DFT results

Formula; Symmetry; Case; Theory; Static dielectric constant κ
MgCa2F6; P-31m; +3% uniaxial strain along [0001], other dimensions held; DFT-PBEsol; 7.1